Simulation summary

GaGeBr5 [P-1] by r2SCAN -> ion-clamped dielectric constant 3.79
Ra2HfO4 [I4/mmm] by r2SCAN -> ion-clamped dielectric constant 4.10, min. optical phonon freq. (Γ point) 70 cm⁻¹, ω_max(Γ) with LO–TO splitting 596 cm⁻¹
Li2ZnSi4 (lithium zinc silicide) [I-4] by r2SCAN -> ion-clamped dielectric constant 16.53, min. optical phonon freq. (Γ point) 130 cm⁻¹, ω_max(Γ) with LO–TO splitting 458 cm⁻¹
CaCdF4 [P4/mmm] by r2SCAN -> ion-clamped dielectric constant 2.40, min. optical phonon freq. (Γ point) 122 cm⁻¹, ω_max(Γ) with LO–TO splitting 445 cm⁻¹